Within DFT (PBEsol), Al3CuP2Se2 (space group P-4m2, No. 115) ((001) biaxial strain, ε∥ = +2%, ε⊥ = 0) is found to have a wavenumber of the lowest-lying optical phonon at the Brillouin zone centre (negative if imaginary) of 62.94 cm-1.
Within r2SCAN meta-GGA, As3Ga7P2Sb2 (space group R3m, No. 160) (remark: without LO-TO splitting) is found to have a maximum zone-center phonon frequency (no LO-TO splitting) of 362 cm-1.